DFT results

When the magnesium-aluminum pair (Mg_Si–Al_Si) in 4H-silicon carbide (4H polytype, charge 0, spin 3/2, on the hexagonal site of Si and the quasi-cubic site of Si, about Cs symmetry, nucleus: Si with 4 C at 1.85 to 1.89 Å, 3.84 Å from the atom with the most spin, mean of 4 alike) is calculated with PBEsol on HSE06 geometries (remark: the isotropic part lacks core polarization), the Si-29 contact hyperfine constant is 6.17 MHz and the b(²⁹Si) (A∥ = a + 2b) is -0.41 MHz.

When the selenium-gold pair (Se_Si–Au_Si) in silicon (Si) (charge +2, spin 1/2, about Cs symmetry, nucleus: Si with 4 Si at 2.34 to 2.37 Å, 6.08 Å from the atom with the most spin, mean of 2 alike) is calculated with DD-PBE0 on HSE06 geometries (remark: the isotropic part lacks core polarization), the Si-29 contact hyperfine constant is -12.6 MHz and the b(²⁹Si) (A∥ = a + 2b) is -4.51 MHz.